## C10H4N4S4 (P21/c)
DFT-LDA results
remark: doubtful
hole mass (harmonic mean over directions): 0.978 m_e

## Ca₂C₃ (Pnnm)
HSE06 hybrid DFT results
calculated smallest direct gap: 2.715 eV
hole mass (harmonic mean over directions): 1.300 m_e

## BaSrCuO₂F₂ (Cmcm)
SevenNet-0 (machine-learned potential) results
bulk modulus: 82 GPa

## Ni₂AuAgPb₄ (P2/m)
HSE06 hybrid DFT results
remark: without LO-TO splitting
top optical phonon: 175 cm⁻¹

## Zr6CoSe2 (P-62m)
r2SCAN meta-GGA results
remark: doubtful: the k-mesh, or the interpolation on it, may be too coarse
density of states within about 0.2 eV of the Fermi level: 0.557 states/eV per atom

## PdNb2S6 (C2/m), at 1.5 GPa
r²SCAN+D3(BJ) results
longest distance from S to its first shell of neighbours: 2.599 Å
change in volume: -3.379 %

## Co₅Al₆ (Immm), +0.8% uniaxial strain along [100]
HSE12s results
density of states within about 0.4 eV of the Fermi level: 0.246 states/eV per atom
energy relative to the unstrained cell: 0.821 meV/atom
uniaxial stress, positive in tension: 2.747 GPa

## NbGe (Immm), +1.5% uniaxial strain along [100], other dimensions held
r2SCAN meta-GGA results
mean distance to the nearest neighbour: 2.589 Å
shortest distance from Ge to its first shell of neighbours: 2.485 Å
longest distance from Ge to its first shell of neighbours: 2.717 Å

## Sc₅SiTe₄ (I4/m), +1.5% biaxial strain in the (001) plane
PET-OMAD-S (machine-learned potential) results
volume: 24.1 Å³ per atom

## CaAg2S2 (P-3m1), at 5 GPa
HSE06 hybrid DFT results
change in volume: -6.653 %

## Ta₂NbRu₃ (P4/mmm), at 10 GPa
r2SCAN meta-GGA results
lattice constant a: 3.028 Å
lattice constant c: 10.04 Å
density: 13.68 g/cm³
mean distance to the nearest neighbour: 2.669 Å
shortest distance from Ru to its first shell of neighbours: 2.619 Å
longest distance from Ru to its first shell of neighbours: 3.174 Å

## Kr (R3̄m)
DD-r²SCANH results
calculated smallest direct gap: 12.09 eV
median energy of the optical transitions: 17.75 eV
expt.: Kr (solid, Fm-3m): band gap = 11.7 eV